Calculated properties

PdTl2Cl6 (111) surface [Fm-3m], 11.2 Å thick film by hybrid DFT (HSE06) => E_vac − E_VBM 7.8 eV
CdHg2Se2Te (110) surface [Cmc2_1], 19.8 Å thick film by DFT (r2SCAN) => E_vac − E_VBM 5.4 eV
AuSn4Sb3 [Pmn21], (010) surface, 8.0 Å film by rMS-RPBEl => E_vac − E_VBM 4.5 eV
Rb2YScS4, (11-20) slab, roughly 8 Å in thickness, outermost Rb sites occupied by K by hybrid DFT (HSE06) => E_vac − E_VBM 5.2 eV
LaAgAsF, (100) film, about 8 Å thick (on the ordered crystal's own axes), with Br for the outermost F by DFT (r2SCAN) => E_vac − E_VBM 4.2 eV
In3GaSe3S, ultrathin sheet by DFT (PBEsol) => E_vac − E_VBM 6.1 eV
LuBiO4 (010) surface [C2/c], 16.4 Å thick film by DFT (PBEsol) => E_vac − E_VBM 7.1 eV
In3SeF7, Br-on-F substitution (site 1 of 3) in a sheet, substituted fraction x = 1/21 by hybrid DFT (HSE06) (remark: doubtful) => E_vac − E_VBM 8.3 eV
SnAs [R3m], ultrathin sheet, 1-layer-thick film by DFT-LDA => E_vac − E_VBM 5.5 eV
LiUN2 [I41/amd], (001) surface, 8.3 Å film by DFT (r2SCAN) => E_vac − E_VBM 2.2 eV
Ag2GeS3 [Cc], (010) surface, 12.1 Å film by HSEsol => E_vac − E_VBM 6.5 eV
K2MgH4 (001) surface [I4/mmm], 13.4 Å thick film by HSE12s => E_vac − E_VBM 4.2 eV
ZrO2 [C2/m], (110) surface, 9.0 Å film by DFT (PBEsol) => E_vac − E_VBM 7.1 eV
PaCl4 (001) surface [I4_1/amd], 9.4 Å thick film by HISS => E_vac − E_VBM 7.1 eV
Ag2TeS (100) surface [Cmc2_1], 8.9 Å thick film by DFT-LDA => E_vac − E_VBM 5.1 eV
CuNbO3 [P-1], (010) surface, 13.5 Å film by hybrid DFT (HSE06) => E_vac − E_VBM 6.0 eV
Hf2ZrSiC4 (11-20) surface [P3m1], 3.5 Å thick film by hybrid DFT (HSE06) => E_vac − E_VBM 3.9 eV
Pb2HgS3 (100) surface [C2/m], 18.0 Å thick film by HISS+SOC => E_vac − E_VBM 5.1 eV
NaC (010) surface [Immm], 13.5 Å thick film by hybrid DFT (HSE06) => E_vac − E_VBM 6.1 eV
BaMgAsF, (100) film, about 11 Å thick (on the ordered crystal's own axes), with P for the outermost As by DFT (PBEsol) => E_vac − E_VBM 3.7 eV
Zr2TiPdTe8, ultrathin sheet by hybrid DFT (HSE06) => E_vac − E_VBM 4.8 eV
Cu2GeSe2Te (010) surface [Imm2], 11.9 Å thick film by DFT (r2SCAN) => E_vac − E_VBM 4.5 eV
InGaS2Se [Cmc2_1], ultrathin sheet, 2-layer by HSEsol => E_vac − E_VBM 7.1 eV
Mo2SSe2Te [Cm], ultrathin sheet, 1-layer-thick film by HISS (remark: doubtful) => E_vac − E_VBM 5.9 eV
YInGaN3 (100) surface [P2_1], 10.6 Å thick film by DFT (PBEsol) => E_vac − E_VBM 5.8 eV
BaCaGe (100) surface [Pnma], 4.2 Å thick film by hybrid DFT (HSE06) => E_vac − E_VBM 2.4 eV
Sb2SSe2 [R3m], ultrathin sheet, 3-layer by r²SCAN+rVV10 (remark: doubtful) => E_vac − E_VBM 5.9 eV
AgBi2O3F (010) surface [P2_1/m], 3.5 Å thick film by DFT (r2SCAN) => E_vac − E_VBM 5.0 eV
BaSrW2O8 [I-4m2], (100) surface, 11.8 Å film by HISS+SOC => E_vac − E_VBM 9.0 eV
BeZn3Se4 (100) surface [I-42m], 5.5 Å thick film by HSEsol => E_vac − E_VBM 6.4 eV
Pb5SSe3Te [I4mm], (100) surface, 8.7 Å film by TPSS => E_vac − E_VBM 4.5 eV
HgZnS2 (010) surface [Cm], 3.9 Å thick film by hybrid DFT (HSE06) => E_vac − E_VBM 6.4 eV